DFT results

At the r²SCAN level, WCdPb2O6 (space group C2) shows a mean atomic volume of 14 A^3/atom.